## α-W(110), slab thickness = 15.6 Å
DFT-PBEsol results
density of states within about 0.2 eV of the Fermi energy: 0.609 states/eV per atom